DFT results

aqueous-phase [GeF<sub>4</sub>(H<sub>2</sub>O)<sub>2</sub>] (octahedral, singlet) was studied in B3LYP-D4/C-PCM with no outer waters, where its shortest bond length from Ge to F equals 1.784 Å, its longest bond length from Ge to F equals 1.789 Å and its bond length from Ge to water equals 2.029 Å.